Relaxed structures from a DFT study of Zn2SnO4 (P4122) with Ga on 6.25% of the Zn sites (1.5×10²¹ cm⁻³); periodic array of neutral dopants, site beside 6 O, at the undoped r2SCAN lattice

They can include metastable forms, forms that only their symmetry keeps from distorting, and reference structures, such as a clean host or a free molecule. Many lattices were held, and may come from another functional.

A doped cell (GaSn8Zn15O32), relaxed in r2SCAN on the undoped crystal's lattice:
{"group": "C2", "cell": {"a": 19.289, "b": 8.673, "c": 8.673, "beta": 116.72}, "sites": [["Ga", "2b", 0, 0.0682, 0.5], ["O", "4c", 0.0578, 0.4452, 0.4479], ["O", "4c", 0.0581, 0.9466, 0.9479], ["O", "4c", 0.0583, 0.1808, 0.1837], ["O", "4c", 0.0589, 0.6818, 0.6815], ["O", "4c", 0.0618, 0.9422, 0.4351], ["O", "4c", 0.0651, 0.1966, 0.6886], ["O", "4c", 0.0653, 0.4335, 0.9321], ["O", "4c", 0.0664, 0.7041, 0.2023], ["O", "4c", 0.182, 0.4205, 0.814], ["O", "4c", 0.1821, 0.9239, 0.3186], ["O", "4c", 0.1831, 0.1885, 0.0498], ["O", "4c", 0.1834, 0.691, 0.5525], ["O", "4c", 0.1897, 0.4447, 0.3122], ["O", "4c", 0.1909, 0.9436, 0.8128], ["O", "4c", 0.1916, 0.6793, 0.0821], ["O", "4c", 0.1926, 0.1783, 0.5816], ["Sn", "4c", 0.062, 0.9467, 0.1956], ["Sn", "4c", 0.0622, 0.4473, 0.6953], ["Sn", "4c", 0.187, 0.6792, 0.321], ["Sn", "4c", 0.1881, 0.1779, 0.8206], ["Zn", "2a", 0, 0.5666, 0], ["Zn", "4c", 0.0626, 0.6994, 0.4505], ["Zn", "4c", 0.063, 0.2003, 0.9539], ["Zn", "4c", 0.1252, 0.8124, 0.8796], ["Zn", "4c", 0.1253, 0.3127, 0.3798], ["Zn", "4c", 0.1872, 0.4245, 0.0745], ["Zn", "4c", 0.1893, 0.9249, 0.5764], ["Zn", "4c", 0.2499, 0.0585, 0.2501]]}

A doped cell (1 Ga, 32 O, 8 Sn and 15 Zn atoms), relaxed in r2SCAN on the undoped crystal's lattice:
56
Lattice="6.133 6.133 0 -6.133 6.133 0 0 6.133 8.6148" pbc="T T T"
Ga -0.001 1.42 0.002
O 4.654 6.256 0.032
Zn -0.001 7.499 0.003
Sn -3.056 7.562 0.003
Sn 3.052 7.561 0
O -1.495 2.876 0.069
O -1.58 6.171 0.059
O -1.599 9.077 0.079
Zn 1.546 4.571 1.093
Zn 1.537 10.714 1.087
O -0.041 1.565 2.002
O -2.928 7.708 2.069
O -0.053 7.698 2.078
O 3.219 7.701 2.066
Sn -1.443 3.076 2.167
O -2.935 4.559 2.226
O -0.064 4.566 2.216
Zn -1.375 6.138 2.164
Sn -1.429 9.2 2.156
O -2.927 10.699 2.228
O -0.07 10.716 2.211
Zn -1.404 12.263 2.18
Zn -4.568 7.691 3.224
Zn 1.555 7.689 3.221
O -1.573 9.335 4.232
O 4.558 9.333 4.23
Zn 0 4.752 4.312
O -1.559 6.081 4.258
Sn -3.068 10.833 4.309
Sn 3.064 10.845 4.309
Zn -0.003 10.886 4.307
O -1.565 12.216 4.253
O 1.561 6.083 4.365
O -4.565 9.335 4.386
O 1.573 9.333 4.389
O 1.556 12.215 4.359
Zn -1.568 7.69 5.393
Zn -1.559 13.821 5.396
Zn 1.401 6.133 6.437
O -6.066 10.718 6.409
O -3.21 10.699 6.391
O 0.06 10.699 6.402
O 2.931 10.693 6.392
Sn 1.44 9.209 6.451
Zn 1.373 12.271 6.454
O 0.049 13.831 6.54
O 2.924 13.84 6.549
Sn 1.425 15.334 6.462
O 0.038 7.697 6.616
O 2.911 7.702 6.552
Zn -1.55 10.704 7.525
Zn 4.59 10.715 7.531
O 1.492 9.009 8.549
O 1.594 15.209 8.539
O 1.576 12.305 8.56
O -4.657 12.389 8.587
